Calculations on an N dangling bond (backed by two Si) with Se in place of the N near the interface of Si₃N₄ on the polar faces of Al₀.₂₅Ga₀.₇₅N (d = 3.3 Å into a-Si₃N₄ from the metal-polar (0001) Al₀.₂₅Ga₀.₇₅N interface (#1)) with hybrid DFT (HSE06) (remark: one site in one model; a metastable level; the glass itself may hold the carrier; the carrier is trapped on other atoms nearby; this method missed its lab check) yield a transition level above valence band of Al0.25Ga0.75N (+1/0) of 0.92 eV.
Calculations on polar Pca2₁ Hf₀.₅Zr₀.₅O₂ containing Ba on 3.12% of cation sites together with compensating O-site vacancies on 1.56% of O sites (on a (111) polar-phase template at 0% epitaxial strain, in its own energetically favored orientation, one Zr₁₆Hf₁₅BaO₆₃ quasirandom configuration) with DFT (LDA) (remark: not checked against measurements) yield a shortest edge of the pseudocubic cell of 5.002 Å, a middle edge of the pseudocubic cell of 5.036 Å and a longest edge of the pseudocubic cell of 5.216 Å.